Calculated properties

Calculations on a shorted FeCAP made of (001)-oriented Pca21 Hf₀.₅Zr₀.₅O₂ and Mo(110) electrodes (abrupt-interface single-domain slab with 8 cation planes, ordered cation arrangement, film lattice imposed in plane on bcc Mo, zero of polarization at cubic fluorite, 1/2 O inserted at the top interface per topmost cation, P toward the top electrode) with TASK on r2SCAN+rVV10 geometries (remark: the same calculation in HSE06 missed its lab check) yield a conduction-band offset from the electrode Fermi level (P away from the interface) of 1.90 eV, an n-type Schottky barrier with polarisation pointing towards the interface of 1.81 eV, a p-type SBH (polarization away from the interface) of 3.44 eV and a hole barrier height for polarization directed toward the interface of 3.53 eV.